Task: estimate the r2SCAN result for Y8ZnSe4S3 (R-3m).
Answer: density of states at the Fermi level 0.49 per eV per atom

Q: What does HSE06 give for Cr₂O(PO₄) (C2/c, #15)?
A: The maximum absolute local magnetic moment on Cr (atomic-sphere integration) is 3.07 μB.